DFT results

At the PBEsol level, a (11-20)-oriented rhombohedral CoAuIn2Al2 surface in R-3m (slab thickness = 6.3 Å) shows a density of states N(E) averaged over approximately E_F ± 0.2 eV of 0.654 states/eV per atom.
According to r2SCAN, a film with its surfaces parallel to the (010) planes of TaNb3Ru4 (ca. 12 Å thick, in the ordered crystal's own setting, outermost Nb sites occupied by Ti) has a density of states N(E) averaged over approximately E_F ± 0.2 eV of 0.976 states/eV per atom.
According to r2SCAN, the (110) surface of fluorite-type PtAl2 in Fm-3m (12.6 Å film) (remark: doubtful) has a density of states N(E) averaged over approximately E_F ± 0.2 eV of 0.369 states/eV per atom.
At the PBE level, the (110) surface of rock-salt LuSe in Fm-3m (11.9 Å film) shows a density of states N(E) averaged over approximately E_F ± 0.2 eV of 0.539 states/eV per atom.
According to PBE, a (010)-oriented monoclinic VNbO4 surface in P21/c (slab thickness = 9.4 Å) has a density of states N(E) averaged over approximately E_F ± 0.2 eV of 0.401 states/eV per atom, a spin polarization near the Fermi level of 98.49 % and a largest on-site spin moment of 1.808 μ_B.
According to PBEsol, trigonal CoNiCu in P3m1 has a density of states N(E) averaged over approximately E_F ± 0.2 eV of 1.057 states/eV per atom, an average Fermi velocity of 3.019 10⁵ m/s, a spin polarization near the Fermi level of -67.35 % and a largest on-site spin moment of 1.585 μ_B.
According to LDA, a (110) slab of tetragonal MoN (molybdenum mononitride) in I4/mmm (slab thickness = 4.0 Å) has a density of states N(E) averaged over approximately E_F ± 0.2 eV of 0.424 states/eV per atom.
According to LDA, a (100)-oriented orthorhombic NbWMo surface in Fmm2 (slab thickness = 8.0 Å) has a density of states N(E) averaged over approximately E_F ± 0.2 eV of 1.030 states/eV per atom.
At the LDA level, a (11-20)-oriented rhombohedral NaMoO2 surface in R-3m (slab thickness = 8.5 Å) shows a density of states N(E) averaged over approximately E_F ± 0.2 eV of 0.383 states/eV per atom.
At the WC level, a (100)-oriented tetragonal Li2BaGa2 surface in I4/mmm (slab thickness = 9.9 Å) shows a density of states N(E) averaged over approximately E_F ± 0.2 eV of 0.422 states/eV per atom.
At the PBE level, a (001) slab of cubic NiO (nickel oxide) in Fm-3m (slab thickness = 12.6 Å) (remark: not the ground state; doubtful: the run may have ended in a false, metastable or unconverged electronic or spin state) shows a density of states N(E) averaged over approximately E_F ± 0.2 eV of 0.737 states/eV per atom, a spin polarization near the Fermi level of -29.73 % and a largest on-site spin moment of 1.421 μ_B.
According to PBE, a (11-20)-oriented hexagonal HfMoN2 surface in P-6m2 (slab thickness = 8.9 Å) has a density of states N(E) averaged over approximately E_F ± 0.2 eV of 0.618 states/eV per atom.
According to PBE, a film with its surfaces parallel to the (0001) planes of Li3Bi (lithium bismuthide) (ca. 8 Å thick, outermost lithium exchanged for potassium) has a density of states N(E) averaged over approximately E_F ± 0.2 eV of 0.211 states/eV per atom.
At the PBEsol level, a (11-20)-oriented hexagonal BiPd surface in P63/mmc (slab thickness = 4.3 Å) (remark: doubtful) shows a density of states N(E) averaged over approximately E_F ± 0.2 eV of 0.567 states/eV per atom.
According to PBEsol, orthorhombic ruthenium diboride has a density of states N(E) averaged over approximately E_F ± 0.2 eV of 0.211 states/eV per atom.
At the PBEsol level, a (110)-oriented B2 ruthenium monosilicide surface (slab thickness = 6.2 Å) shows a density of states N(E) averaged over approximately E_F ± 0.2 eV of 0.521 states/eV per atom.
According to WC, a (001)-oriented MoPt2-type VNi2 surface (slab thickness = 15.0 Å) has a density of states N(E) averaged over approximately E_F ± 0.2 eV of 1.093 states/eV per atom.
At the PBE level, a (010)-oriented orthorhombic NbMo5 surface in Cmmm (slab thickness = 4.5 Å) shows a density of states N(E) averaged over approximately E_F ± 0.2 eV of 1.027 states/eV per atom.
At the PBE level, a film with its surfaces parallel to the (001) planes of LiZn (ca. 7 Å thick, outermost lithium exchanged for cadmium) (remark: doubtful) shows a density of states N(E) averaged over approximately E_F ± 0.2 eV of 0.321 states/eV per atom.
At the PBE level, a (11-20)-oriented hexagonal Ti2Sn surface in P63/mmc (slab thickness = 9.4 Å) shows a density of states N(E) averaged over approximately E_F ± 0.2 eV of 0.947 states/eV per atom.
According to PBE, the (100) surface of PtNiSi2 in Pmn21 (7.0 Å film) has a density of states N(E) averaged over approximately E_F ± 0.2 eV of 0.440 states/eV per atom.
At the PBEsol level, a (10-10)-oriented rhombohedral NiFe surface in R-3m (slab thickness = 3.6 Å) shows a density of states N(E) averaged over approximately E_F ± 0.2 eV of 1.185 states/eV per atom, a spin polarization near the Fermi level of -69.80 % and a largest on-site spin moment of 2.806 μ_B.
According to PBE, the (010) surface of VFeB2 in Amm2 (9.0 Å film) has a density of states N(E) averaged over approximately E_F ± 0.2 eV of 0.644 states/eV per atom, a spin polarization near the Fermi level of -1.06 % and a largest on-site spin moment of 1.797 μ_B.
According to PBEsol, the (100) surface of PdCu5 in C2/m (12.7 Å film) has a density of states N(E) averaged over approximately E_F ± 0.2 eV of 0.370 states/eV per atom.